Formula	Space group	System	Theory	Remark	Harmonic bromine–carbon stretch constant for the 3 closest carbon atoms [eV/Å²]	k_stretch(Br–C) for the 4th nearest C [eV/Å²]
C	Fd-3m	Br on C's site, charge +1	PBEsol	from a small supercell, whose images affect the defect strongly; the force constants are rough	11.2	6.0